First-principles data

Calculations on F on O's site next to interstitial H in wurtzite ZnO (space group P63mc) (net spin 1 μB at charge +1 and 0 μB at charge 0) with r²SCAN (remark: one charge is never the lowest (negative U); the pair isn't bound at some charges; one vibration describes it poorly; from an extrapolated curve; such values missed their lab check) yield a S (q = +1, from the q = 0 geometry) of 26.
With HSE06 ΔSCF on r2SCAN+rVV10 geometries, we obtain for an F atom (bonded to C; one of 7 alike) of intact adsorbed octafluorocyclobutane on bare (101) surface of anatase TiO<sub>2</sub> (adsorption density 0.86 nm⁻²) (remark: not checked against measurements) a F 1s core-electron binding energy shift (ΔCEBE) relative to F bound to C in an isolated C<sub>4</sub>F<sub>8</sub> molecule of -0.46 eV.